Crystal & Space group & System & Theory & Result \\
\hline
As1 Bi1 Se2 Te1 & - & isolated sheet & revPBE & E_vac − E_CBM 4.46 eV \\
C1 Ge1 Si4 Sn2 & Cm, no. 8 & under biaxial strain of +1.5% in the (001) plane, other dimensions fixed & r2SCAN & average nearest-neighbor distance 2.225 angstrom; min. C–1NN distance 1.943 angstrom; distance from carbon to the furthest atom in its first coordination sphere 1.980 angstrom \\
PtPdSn2 & P-3m1 & - & r2SCAN & DOS near EF (about ±0.2 eV) 0.408 states/eV per atom; mean Fermi velocity ⟨vF⟩ 9.067 10⁵ m/s \\
trigonal Te & P3121, no. 152 & +1.5% [1-100]/[11-20] shear strain & PBE+D3(BJ) & energy difference ΔE with respect to the unstrained lattice 0.480 meV/atom; shear component of the stress tensor 0.322 GPa \\
In1 O6 P1 Pb2 & P4/mmm, no. 123 & - & MACE-MPA-0 (machine-learned potential) & softest optical mode frequency at q = 0 (negative if unstable) -576.0 cm-1 \\
Hf1 S1 Se1 & P2/m, no. 10 & (100) in-plane biaxial strain of +2.25% & PBE+D3(BJ) & unit cell dimension a 5.887 angstrom; b-axis lattice constant 3.744 angstrom; lattice parameter c 6.470 angstrom; mass density 6.745 g/cc; average nearest-neighbor distance 2.601 angstrom; min. S–1NN distance 2.561 angstrom \\
Se3 Te1 W2 & P3m1, no. 156 & P3m1 ordering, 24% unlike pairs & PBE+D3(BJ) & unit cell dimension a 3.333 angstrom; lattice parameter c 13.03 angstrom; mass density 9.700 g/cc; average nearest-neighbor distance 2.570 angstrom \\
Hf1 N4 Ti1 Zr2 & Cmmm, no. 65 & - & PBE & unit cell dimension a 6.369 angstrom; b-axis lattice constant 9.017 angstrom; lattice parameter c 3.195 angstrom; mass density 8.412 g/cc; average nearest-neighbor distance 2.249 angstrom \\
C7 Si1 & P-43m, no. 215 & (001) in-plane biaxial strain of -1% & PBE & mean atomic volume 6.8 Å³/atom \\
O4 Si1 Sn1 & C2221, no. 20 & (001) in-plane biaxial strain of -2% & HSE06@PBE & theoretical E_gap 4.82 eV \\
TiVO4 & I-4m2 & +3.6% biaxial strain in the (001) plane & PW91 & DOS near EF (about ±0.2 eV) 0.579 states/eV per atom; spin polarisation near the Fermi level 97.40 %; largest atomic spin magnetic moment 0.992 μB \\
As1 Bi1 F12 Li2 & P-1, no. 2 & +1% axial strain in the [001] direction & SevenNet-l3i5 (machine-learned potential) & energy difference ΔE with respect to the unstrained lattice 0.101 meV/atom; uniaxial stress σ (positive in tension) 0.233 GPa \\